Simulation summary

Crystal  Space group  Method  Resistivity–mean free path product [10⁻¹⁶ Ω m²]  ρ × λ (best axis) [10⁻¹⁶ Ω m²]  ρλ along the worst axis [10⁻¹⁶ Ω m²]  Signed spin polarisation of the current (majority +, minority −) [%]
PtAu₄H  R-3m, no. 166  r2SCAN+D4  10.2  7.6  32.6  0.00